DFT results

When NiFePt$_2$Ca$_4$N$_2$ (space group I4/mmm) (under biaxial strain of -1.6% in the (001) plane) is calculated with r2SCAN, the density of states within about 0.2 eV of the Fermi level is 0.353 states/eV per atom, the spin polarisation near the Fermi level is 34.71 %, the largest spin moment on one atom is 2.474 μB, the energy relative to the unstrained cell is 22.50 meV/atom and the mean in-plane stress, positive in tension is -2.231 GPa.
When SrAgRhH6 (space group F-43m) is calculated with PBEsol (remark: without LO-TO splitting), the top optical phonon is 1884 cm⁻¹.
When Cd$_3$As$_2$O$_8$ (space group P-1) (at the lattice parameters of Cu$_3$As$_2$O$_8$) is calculated with r2SCAN (remark: without LO-TO splitting), the top optical phonon is 987 cm⁻¹.
We ran MACE-MPA-0 (machine-learned potential) on Cu$_4$CdCaO$_6$ (space group Pmm2) and found that its volume is 12.7 Å³ per atom.